| Crystal | Symmetry | Case | Method | Remark | Result |
|---|---|---|---|---|---|
| ScAgH₄Cr₂O₁₀ | P1̄ | point defect Hᵢ×, 36-atom cell | PBEsol+U | - | M_tot per cell 0.999 μ_B |
| ZnIr2Sn2 | P-3m1 | (10-10) surface, 11.3 Å film | PET-MAD-S 1.6 (machine-learned potential) | - | surface energy γ 1.73 J m-2 |
| ordered MoVS₁.₅Te₂.₅ | P3m1 | - | v2-sregTM | - | DOS within ~0.4 eV of EF 0.333 states/eV per atom; spin polarisation near the Fermi level -10.64 %; largest atomic spin magnetic moment 0.945 μ_B |
| I | P2/c | point defect Iᵢ×, 32-atom cell, from the pure elements | rVV10 | - | formation energy 1.53 eV |
| PtCu₃Au₂La₂ | Cm | - | PBEsol | - | E_form -0.50 eV atom⁻¹ |
| Cu₃Mg₂Ge | R3̄m | point defect Al_Ge, 1 in 4 | PET-MAD-S 1.6 (machine-learned potential) | - | substitution energy E_sub -0.40 eV |
| In2AlN2As | P3m1 | Si substituting for As, 1 in 4 | r²SCAN | - | DOS within ~0.4 eV of EF 0.110 states/eV per atom |
| Pd₅Fe₂ | C2/c | (001) surface, 10.5 Å film | r²SCAN | doubtful: it includes the strain energy of another functional's geometry | surface energy γ 1.81 J m-2 |
| OsGa2 | Fddd | (001) surface, 6.5 Å film | HSE06 | doubtful: the k-mesh, or the interpolation on it, may be too coarse | work function φ 4.70 eV |
| Sc₅TeSe₅ | P1̄ | point defect V_Se× (site 2 of 3), 33-atom cell | AM05 | - | DOS within ~0.4 eV of EF 0.495 states/eV per atom |
| ordered W₀.₅Mo₀.₅Se₀.₅Te₁.₅ | Pmn2₁ | isolated sheet, 2 layers | SCAN | - | CBM effective mass 0.49 m_e |
| CaRu2As2 | I4/mmm | - | r²SCAN | - | DOS within ~0.4 eV of EF 0.316 states/eV per atom |